{"formula": "monoclinic Hf2RuSi2(010) slab", "sg": "C2/m", "case": "film thickness 8.0 Å", "xc": "optB88-vdW", "remark": "doubtful: it includes the strain energy of another functional's geometry", "specific surface energy [J m⁻²]": 2.50}
{"formula": "trigonal HfZr3Se6Te2", "sg": "P3m1", "case": "S_Se center (site 2 of 6), substitution level 1/24", "xc": "r2SCAN+D3(BJ)", "unit cell dimension a [angstrom]": 3.820, "lattice parameter c [angstrom]": 25.36, "mean dopant–neighbour distance over the 3 closest atoms [angstrom]": 2.536, "ΔV_atom/V_atom [%]": -0.290}
{"formula": "monoclinic Ga6AsSb5", "sg": "C2", "case": "F_i× center, vs. pure elements, 36 atoms/cell", "xc": "r2SCAN+SOC", "remark": "doubtful: it includes the strain energy of another functional's geometry", "formation energy [eV]": -2.13}
{"formula": "two-layer pseudowollastonite (monocalcium silicate)", "sg": "C2/c", "xc": "r2SCAN0", "calculated largest Eg near the Fermi energy [eV]": 7.701, "calculated energy separation between the highest filled and lowest empty states [eV]": 7.701}
{"formula": "CaRu2CP", "sg": "Cmcm", "case": "(100) surface, 7.5 Å film", "xc": "r2SCAN meta-GGA", "electronic density of states near the Fermi level (within about 0.2 eV) [states/eV per atom]": 0.511}
{"formula": "TaFe2Al", "sg": "P4/mmm", "case": "Pb substituting for Al, 1 in 8", "xc": "BLYP", "remark": "doubtful: it includes the strain energy of another functional's geometry", "energy of substitution [eV]": 3.73}
{"formula": "tetragonal Nb8Co(100) slab", "sg": "I4/mmm", "case": "film thickness 19.2 Å", "xc": "DFT (PBEsol)", "work function [eV]": 3.79}
{"formula": "trigonal NbMoCo4(10-10) slab", "sg": "P-3m1", "case": "film thickness 4.0 Å", "xc": "HSEsol", "remark": "doubtful", "highest spin moment of any atom [Bohr magnetons]": 1.933}
{"formula": "orthorhombic Y4ON", "sg": "F222", "xc": "optPBE-vdW", "remark": "doubtful: it includes the strain energy of another functional's geometry", "mixing energy relative to Y2O and Y2N in the I41/amd structure [meV atom⁻¹]": -12.39}
{"formula": "orthorhombic Mg2LaPd", "sg": "Cmcm", "xc": "r2SCAN meta-GGA", "bulk modulus B0 [GPa]": 56}
{"formula": "VSn2Se6", "sg": "C2/m", "xc": "HSE06+D3(BJ)", "highest spin moment of any atom [Bohr magnetons]": 1.414}
{"formula": "rhombohedral Mo2S2SeTe", "sg": "R3m", "case": "P_S center (site 2 of 2), P doping level: 12.5%", "xc": "r2SCAN+rVV10", "unit cell dimension a [angstrom]": 3.310, "lattice parameter c [angstrom]": 38.37, "mean dopant–neighbour distance over the 3 closest atoms [angstrom]": 2.393, "ΔV_atom/V_atom [%]": -0.636}
{"formula": "tetragonal Y2NiAl8", "sg": "P4/mmm", "case": "Al_i× center, 33 atoms per supercell", "xc": "r2SCAN+rVV10", "electronic density of states near the Fermi level (within about 0.4 eV) [states/eV per atom]": 0.352}
{"formula": "tetragonal V5S4", "sg": "I4/m", "case": "Ru_V center (7-fold site), Ru doping level: 20%", "xc": "r2SCAN meta-GGA", "electronic density of states near the Fermi level (within about 0.4 eV) [states/eV per atom]": 0.599}
{"formula": "rhombohedral Zr2TiVN4", "sg": "R3m", "xc": "HSE06 hybrid DFT", "electronic density of states near the Fermi level (within about 0.2 eV) [states/eV per atom]": 0.367}
{"formula": "tetragonal Na2HgSnSe4(100) slab", "sg": "I-4", "case": "film thickness 13.5 Å", "xc": "r2SCAN meta-GGA", "calculated smallest direct gap [eV]": 1.732}
{"formula": "trigonal ZrPt3S2Se6", "sg": "P3m1", "xc": "DFT-LDA", "electronic density of states near the Fermi level (within about 0.4 eV) [states/eV per atom]": 0.198}
{"formula": "triclinic Sn5Ge3Si4", "sg": "P1", "case": "V_Si× center (next to 1 Si and 3 Sn), 24 atoms per supercell", "xc": "r2SCAN meta-GGA", "average outward relaxation of the first-neighbor shell around the defect [angstrom]": -0.341, "largest displacement of a host atom [angstrom]": 1.049}
{"formula": "IrRh3", "sg": "Pm-3m", "case": "(111) surface, 10.9 Å film", "xc": "mBEEF", "work function [eV]": 5.28}
{"formula": "monoclinic Zn3Mo2O9", "sg": "P21/m", "xc": "TM", "calculated largest Eg near the Fermi energy [eV]": 3.041, "calculated energy separation between the highest filled and lowest empty states [eV]": 3.041}
{"formula": "monoclinic PtPd5", "sg": "C2/m", "xc": "r2SCAN meta-GGA", "minimum atomic pair distance r_min [angstrom]": 2.746}
{"formula": "monoclinic LiFeSiO4", "sg": "Pc", "case": "V_O× center (site 3 of 4), 28 atoms per supercell", "xc": "r2SCAN+rVV10", "total spin moment ms of the cell [Bohr magnetons]": 20, "highest spin moment of any atom [Bohr magnetons]": 3.900}
{"formula": "tetragonal Pt2AgGa2", "sg": "P4/mbm", "xc": "HISS", "calculated bandgap energy [eV]": 0.00}
{"formula": "rhombohedral Ba8Pd3P", "sg": "R-3m", "xc": "r2SCAN+SOC", "electronic density of states near the Fermi level (within about 0.4 eV) [states/eV per atom]": 0.748}
{"formula": "AgCuHgSiSe4", "sg": "I-4", "case": "Bi substituting for Hg, 1 in 4", "xc": "r2SCAN+D3(BJ)", "remark": "doubtful: the moment doesn't fit the electron count, so bands are partly filled on this k-mesh", "calculated energy separation between the highest filled and lowest empty states [eV]": 0.000}
{"formula": "Ta4Pd", "sg": "Fmmm", "case": "(010) surface, 4.5 Å film", "xc": "HSE06 hybrid DFT", "calculated bandgap energy [eV]": 0.00}
{"formula": "Rb2CdF2Cl2", "case": "(100) film, about 9 Å thick (on the ordered crystal's own axes), with Cu for the outermost Cd", "xc": "HSE06 hybrid DFT", "highest spin moment of any atom [Bohr magnetons]": 0.768}
{"formula": "trigonal Zr2Sn3S5Se5", "sg": "P3m1", "case": "P_S center (site 3 of 5), substitution level 1/15", "xc": "rVV10", "calculated largest Eg near the Fermi energy [eV]": 0.225, "calculated energy separation between the highest filled and lowest empty states [eV]": 0.000}
{"formula": "Mg2Hf2ZnCd3", "sg": "Fmmm", "xc": "BLYP", "remark": "doubtful: it includes the strain energy of another functional's geometry", "mixing energy relative to MgHfZn2 and MgHfCd2 in the P4/mmm structure [meV atom⁻¹]": 20.50}
{"formula": "orthorhombic Ta2W3", "sg": "Fmmm", "xc": "mBEEF", "electronic density of states near the Fermi level (within about 0.4 eV) [states/eV per atom]": 0.553}
{"formula": "Sc3GeN", "sg": "Cmcm", "case": "Bi substituting for Sc (14-fold site), 1 in 18", "xc": "HSE06 hybrid DFT", "energy of substitution [eV]": 3.37}
{"formula": "trigonal TaMoSi2C4(11-20) slab", "sg": "P3m1", "case": "film thickness 7.8 Å", "xc": "r2SCAN meta-GGA", "work function [eV]": 4.49}